Crystal & Symmetry & Method & Enthalpy of mixing ΔH$_{mix}$ from the Pmn21 end members Ag$_2$HgSiTe$_4$ and Ag$_2$HgSiSe$_4$ [meV atom⁻¹] \\
\hline
HgAg$_2$SiTe$_2$Se$_2$ & Pc, No. 7 & r2SCANh+SOC & 5.690 \\